{"formula": "(0 0 1) ramsdellite manganese dioxide surface", "case": "4.6 Å film", "xc": "DFT-PBEsol", "remark": "not the ground state", "valence band maximum below the vacuum level [eV]": 6.4}